With DD-r2SCANH, we obtain for CdO [I4/m] (+3.6% uniaxial strain along [100]) a theoretical minimum vertical band gap of 2.076 eV. When unstrained CdO (rocksalt, Fm-3m) is measured, the smallest direct gap is 2.3 eV (optical band gap).